First-principles data

According to DFT-r2SCAN, Ba₂CaB₂O₆ [C2/m, No. 12] has an avg. distance from Ba to its 13 NNs of 2.964 Å.